Calculated properties

gas-phase dissociative ionization Sb(tBu)Cl2 + e⁻ → SbCl2⁺ + tBu + 2 e⁻ by B2GP-PLYP-D3(BJ)//ωB97X-D3(BJ) (remark: not checked against measurements) -> thermochemical threshold Eth(0 K) 10.55 eV
(10-10) face of beta-Si3N4 carrying 4.5 NH2 sites and 4.5 NH sites per nm², band of the rock of NH2 bonded to Si (one mode per cell) at the reacting site after the step N-H* + SiMe3(NMe2) → N-SiMe3* + HNMe2, simulation cell of 1.3 nm² by HSE06-D3(BJ) (remark: such values missed their lab check in r2SCAN+rVV10; the product may have lower forms) -> harmonic vibrational wavenumber ν̃ 945 1/cm
alpha-quartz SiO2 (space group P3221), Mg on Si's site next to a vacancy of O, net spin 1 μB at charge -1 and 0 μB at charge -2, in a metastable form at charge -2 by HISS (remark: such values missed their lab check) -> vertical emission energy for radiative electron capture at charge state -1 0.83 eV, E_abs for electron photoemission to the conduction band from q = -2 (vertical) 4.61 eV, classical (Franck-Condon) emission energy for radiative hole capture at charge -2 4.37 eV, Franck-Condon photoionization energy for hole release from charge -1 8.15 eV
the gas-phase oxidative addition Ru(CO)3 + PH3 → RuH(PH2)(CO)3 by ωB97X-D3(BJ) -> molar reaction entropy ΔrS at T = 298 K and p = 1 bar -158.1 J/(mol K), ZPE correction to ΔH_rxn 8.3 kJ mol⁻¹
amorphous mixed oxide of indium, gallium and zinc in the atomic proportions 1:3:2, O atom (of a hydroxyl; neighbours Zn at 1.96 Å (which has 5 O), Zn at 2.03 Å (4 O), In at 2.56 Å (4 O); H at 0.974 Å; 0.97 Å from the defect) at interstitial H (charge -1; as a hydroxyl; nearest metals Zn at 2.4 Å, Zn at 2.4 Å, Zn at 2.4 Å, Ga at 2.6 Å and In at 2.7 Å) by LAK on r2SCAN geometries (remark: such values missed their lab check; a learned potential made the glass; metals trap two of the electrons, and in HSE06 such forms are almost never as stable as charge +1; includes a lasting rearrangement of the glass) -> C_Q (e²qQ/h) of ¹⁷O -6.73 MHz, ηQ 0.58
SiH3(NiPr2) adsorbed on OH/H2O-terminated GaN(0001), 3 OH and 1 H2O per 4 top Ga atoms, coverage 0.95 × 10¹⁴ cm⁻², molecular state by ωB97M-V//r2SCAN+rVV10 (remark: not checked against measurements; the slab has an unscreened polarization field; the surface is metastable, as it has a lower form) -> ΔE_ads (negative means binding) -0.61 eV
C (space group Fd-3m), Si on C's site next to a vacancy of C, charge -1, spin 1/2, about C2h symmetry, nucleus: C with 3 C at 1.51 to 1.54 Å and 1 Si at 1.98 Å, with the most spin, mean of 4 alike by DD-PBE0 on HSE06 geometries -> ¹³C isotropic hyperfine parameter a_iso 66.2 MHz, anisotropic ¹³C HFC A_aniso (A∥ = A_iso + 2A_aniso) 18.8 MHz, ∫(ρ↑ − ρ↓) dV over the atom's Voronoi cell 0.162 electrons
gallium arsenide, interstitial Fe (Fe_i), charge +2, spin 2, about C3v symmetry, nucleus: As with 4 Ga at 2.51 to 2.52 Å and 1 Fe at 2.61 Å, 2.61 Å from the atom with the most spin by HSE06 (remark: the isotropic part lacks core polarization; in a test radical the isotropic part was over 25% off the all-electron value) -> arsenic-75 hyperfine tensor eigenvalue with the smallest absolute value 0.61 MHz, ⁷⁵As A-tensor principal value (second largest in magnitude) 9.32 MHz, arsenic-75 hyperfine tensor eigenvalue with the largest absolute value 9.32 MHz
MgO (space group Fm-3m), Al on Mg's site next to B on Mg's site, charge +1, spin 1/2, about Cs symmetry, nucleus: O with 1 Al at 1.91 Å and 4 Mg at 1.99 to 2.17 Å, 2.76 Å from the atom with the most spin, mean of 2 alike by HSE06 -> ¹⁷O Fermi contact term -42.2 MHz, uniaxial hyperfine constant b of the oxygen-17 nucleus (A∥ = a + 2b) -4.38 MHz, ∫(ρ↑ − ρ↓) dV over the atom's Voronoi cell 0.041 electrons, l = 0 projected spin population in the atom's PAW sphere 0.005 electrons, integrated p spin density inside the atomic PAW sphere 0.019 electrons
gas-phase dissociative electron attachment e⁻ + Pt(CO)2(py) → Pt(CO)(py)⁻ + CO, py: pyridine by PBE0-D3(BJ)//ωB97X-D3(BJ) (remark: not checked against measurements) -> thermochemical threshold Eth(0 K) -0.09 eV
the reaction AlH3(N(CH3)3)* → AlH2(N(CH3)3)* + H* on Ru(0001) precovered with 9.8 O per nm², 1.02 nm² cell by harmonic transition-state theory on optB88-vdW//rev-vdW-DF2 (remark: the same calculation in rev-vdW-DF2 missed its lab check on clean surfaces' barriers; the layer rearranges into a higher form than its reference, and a lower one may exist; any barrier to entering the layer is left out; may be too fast, as any rise to the separated fragments isn't counted) -> decadic logarithm of the reactive sticking coefficient at 300 °C in the absence of blocking by the layer 0.0
SiH2Cl2* → SiH2Cl* + Cl* on Co-precovered, Si-terminated CoSi2(111) (5.4 Co/nm²), A = 1.12 nm² by rev-vdW-DF2 (remark: not checked against measurements; an adsorbed state may be short-lived; it may split as it lands) -> reaction energy with each species adsorbed separately -0.35 eV
Ga-site W with added H close to the a-HfO2/a-InGaZnO4 interface, 1.4 Å into the a-InGaZnO4 from interface 1 by r2SCAN (remark: one site in one model; shallow levels aren't counted; includes a wider rearrangement of the stack) -> stable charge state across the a-InGaZnO4 band gap 4 e
cubic ordered Mg0.125Zn0.875Se (space group F-43m, no. 216), Ca-for-Zn substitution (CaZn), ordered alloy, Wyckoff position 4b, coordinated by 4 Se at an average distance of 2.47 Å by HSE06 -> only stable charge state 0.00 e
free-standing (101) slab of polar orthorhombic (Pca21) Hf0.5Zr0.5O2 with 8 cation layers, peroxo species formed by adding 1 O to each surface of a 37 Å² cell, c-axis polarization, Hf and Zr occupying alternate cation planes by LDA on r2SCAN+rVV10 geometries (remark: not checked against measurements; it may have no barrier to the lower form; only metastable) -> difference in vacuum energy level, positively poled face minus negatively poled face -2.05 eV
HfO2(-111) (monoclinic, hydroxylated, 2.3 terminal OH nm⁻² + 2.3 bridging OH nm⁻²), surface Hf atom (bonded to 6 O, and to O of the adsorbate; 1.9 Å below the adsorbate-free surface's top heavy atom) beside the adsorbed product of the step O-W(NtBu)2(NMe2)* + H2O → O-W(NtBu)2(OH)* + HNMe2 (earlier: W(NtBu)2(NMe2)2 binds at O-H and loses NMe2 as HNMe2), surface coverage 0.76 nm⁻² by PBEsol ΔSCF on r2SCAN+rVV10 geometries (remark: its lab check passed, but had no case like this; its calibration, in a metal, may not carry over; the product may have lower forms; less sure for a transition metal in a compound) -> Hf 4f7/2 binding energy (referenced to the vacuum level of the adsorbate-free surface, calibrated to one measured line) 20.92 eV
the reaction CH2CH* → C2H2* + H* on Al/Cu-terminated η2-CuAl(001) (axes b < c < a) by optB88-vdW//rev-vdW-DF2 (remark: the same calculation in rev-vdW-DF2 missed its lab check) -> activation energy from the adsorbed reactant 1.01 eV
CuCl(110), reaction Cu(NMe3)* + Cl* → Cu vacancy + CuCl(NMe3)(g) at a top Cu atom (originally bonded to 3 Cl), 1.60 nm² cell by ωB97M-V//r2SCAN+rVV10 (remark: not checked against measurements; the whole slab distorted, so it may not be the real surface) -> energy cost of releasing the etch product from the surface into the gas phase 1.80 eV
reaction Rh(C2H4)2(acac)* → Rh(C2H4)(acac)* + C2H4* on Rh(211) precovered with 7.3 CO per nm², 1.78 nm² cell, acac: acetylacetonate by RPBE//rev-vdW-DF2 (remark: the barrier may be far too high, as the path may not begin at the reactant's lowest pose; a lower path may have been missed; DFT didn't follow the whole path) -> TS energy vs. gas-phase reactant 4.09 eV
4H-silicon carbide, O–C defect pair (O_i–C_i), total magnetic moment 0 μB for q = 0 and 1 μB for q = -1, metastable configuration at q = 0 by DD-r2SCAN + one-dimensional multiphonon theory with HSE06 coupling (remark: other routes probably dominate; such values missed their lab check badly, and real capture can be far faster) -> σp (direct multiphonon, 300 K, q = -1) 2.3e-20 cm²
amorphous mixed oxide of indium, gallium and zinc in the atomic proportions 2:1:1, O atom (neighbours Ga at 1.87 Å (which has 5 O), In at 2.08 Å (4 O), In at 2.21 Å (5 O); 1.61 Å from the defect) at an O vacancy (charge +2; the missing O was bonded to 2 In, 1 Ga and 1 Zn; nearest metals In at 2.1 Å, Ga at 2.4 Å, In at 2.7 Å, Zn at 2.7 Å and In at 3.5 Å), spectrum broadened by 1 eV, photon energies calibrated using the experimental ZnO peak by r2SCAN with a full core hole (remark: not checked against measurements; a learned potential made the glass) -> peak absorption cross section at the oxygen K edge (1st peak out of 3) 1.12 Mb, maximum cross-section σ_max of O K-edge absorption peak 2 of 3 0.65 Mb, O K-edge XAS peak height (absolute cross section, 3rd of 3 peaks) 0.48 Mb
amorphous CaMgSi2O6, reaction Ca-O + HF → Ca-F + H-O of one molecule with one Ca-O bond, at one 2.36 Å bond picked as typical, with the attacked Ca bonded to 6 O, and the leaving O to 1 Si, 1 Mg and 1 Ca at angles of 104° and 129° to the bond, at the transition state by r2SCAN+rVV10 (remark: a learned potential made the glass; other bonds change too; the attacked bond doesn't fully break) -> partial charge of the attacked calcium from Bader analysis 1.63 e, Bader effective charge of the departing O atom -1.54 e, Bader charge on the F atom of the molecule -0.86 e, Bader charge of the transferred hydrogen 0.69 e
hydroxylated wurtzite ZnO(0001) (5.6 bridging OH/nm²), C atom (in C2H6InO; bonded to 3 H and C) of the adsorbed product of the step O-InEt2* + H2O → O-InEt(OH)* + C2H6 (earlier: InEt3 binds at O-H and loses Et as C2H6), surface coverage 0.92 nm⁻² by PBEsol ΔSCF on r2SCAN+rVV10 geometries (remark: its lab check passed, but had no case like this; the slab has an unscreened polarization field; the slab's own field lowers the top's lines by roughly 0.2 eV against the substrate's; the product may have lower forms) -> C 1s binding energy (referenced to the vacuum level of the adsorbate-free surface, calibrated to one measured line) 288.74 eV
thermal-mode ALD W on W(110) (precursor: W(CH3)6, co-reactant: O3), doses: 10 Pa for 2 s then 100 Pa for 10 s, with 5 s purges by a mean-field microkinetic model on rev-vdW-DF2 (worse than guessing on published processes) (remark: this model missed its lab check; the growth of metal is probably false, as such processes give oxides; the model has no sink for the precursor's carbon, so any that stays limits growth; saturation is unsure, as dense layers rebuild the surface; self-limited growth, with solid W17O47 favoured) -> net per-cycle W growth at 100 °C 2.2 atoms/nm²
amorphous mixed oxide of indium, gallium and zinc in the atomic proportions 5:1:3, O atom (neighbours Zn at 1.92 Å (which has 4 O), In at 2.06 Å (5 O), In at 2.18 Å (5 O), In at 2.59 Å (4 O); 3.6 Å from the defect) at an O vacancy (charge 0; the missing O was bonded to 2 In, 1 Ga and 1 Zn; nearest metals In at 1.7 Å, In at 1.9 Å, Zn at 2.6 Å, Ga at 3.2 Å and Ga at 3.3 Å) by r2SCAN with half a core hole (remark: such values missed their lab check; a learned potential made the glass) -> ΔE_onset (O K-edge XAS, relative to the same atom without the defect) -0.92 eV, shift in the center of gravity of the O K-edge absorption relative to the same atom without the defect 0.10 eV
Ruddlesden-Popper Ba4Hf3O10, (001) film at 0% biaxial strain, space group I4/mmm, the ideal Ruddlesden-Popper cell's axes a ≤ b by PBEsol on r2SCAN+rVV10 geometries (remark: this method missed its lab check) -> a-axis high-frequency permittivity ε∞ 4.58, ε∞ along b 4.58, high-frequency dielectric constant along c 4.61
reaction AlH3(N(CH3)3)* → AlH3* + N(CH3)3* on Al-terminated Al3Ti(110) precovered with 17.1 Al per nm², A = 1.4 nm² by harmonic transition-state theory on r2SCAN+rVV10//rev-vdW-DF2 (remark: the same calculation in rev-vdW-DF2 missed its lab check on clean surfaces' barriers; may be too fast, as any rise to the separated fragments isn't counted) -> log10 of the forward rate coefficient in s⁻¹ at 200 °C 2.9, log10 of the forward rate coefficient in s⁻¹ at 300 °C 4.8, log10 of the forward rate coefficient in s⁻¹ at 400 °C 6.0, log₁₀ of the surface reaction probability per collision from the gas phase at 300 °C -3.3
In-Ga-O in the amorphous phase (In:Ga at. ratio 3:1), In atom (bonded to 6 O; 3.71 Å from the defect) at an O vacancy (charge +2; the missing O was bonded to 3 In and 1 Ga; nearest metals In at 2.2 Å, Ga at 2.2 Å, In at 2.3 Å, In at 2.5 Å and In at 3.3 Å) by HSE06 on r2SCAN geometries (remark: such values missed their lab check, which had only other elements; a learned potential made the glass; the structure isn't a minimum in HSE06) -> QCC C_Q for In-115 197 MHz
HfF4(s) (space group C2/c), etch reaction HfF4(s) + 2 iPrOH(g) → HfF2(OiPr)2(g) + 2 HF(g) by rev-vdW-DF2//r2SCAN+rVV10 (remark: only r2SCAN+rVV10 has a lab check's verdict) -> overall reaction energy per atom removed 2.67 eV
non-crystalline GeSe, one H2 molecule, most stable site in a single supercell, center 2.78 Å from the nearest unperturbed host atom, shortest guest–host distance d(H–Se) = 2.73 Å by PBE0-D3(BJ) on r2SCAN+rVV10 geometries (remark: not checked against measurements; a learned potential made the glass) -> ΔE_sol (free gas → dissolved state, negative if exothermic) -0.04 eV
Ge(110) surface with each topmost Ge atom bonded to one H atom, etch step (*Ge)(*GeH)2Ge(OH) + H2O(g) → (*Ge)(*GeH)Ge(OH)2 + *GeH2 (H2O breaking the Ge-Ge chain bond), in-plane cell area of 1.36 nm² by rev-vdW-DF2//r2SCAN+rVV10 (remark: r2SCAN+rVV10 missed its lab check on barriers) -> Ea (from the adsorbed state) 2.05 eV, TS energy relative to isolated reactants 1.70 eV, reverse barrier 0.78 eV
sapphire (aluminum oxide), Tc-for-Al substitution (TcAl), charge 0, spin 1, about C1 symmetry, nucleus: Al with 6 O at 1.83 to 1.98 Å, 3.27 Å from the atom with the most spin by DD-PBE0 on HSE06 geometries -> ²⁷Al CQ 2.43 MHz, ∫(ρ↑ − ρ↓) dV over the atom's Voronoi cell 0.004 electrons